Calculated properties

compound	space group	functional	first-neighbor distance r(Cu–Zn) [Å]	first-neighbor distance r(Cu–Au) [Å]
Cu2AuZn2	P4/mbm	r2SCAN meta-GGA	2.45	2.75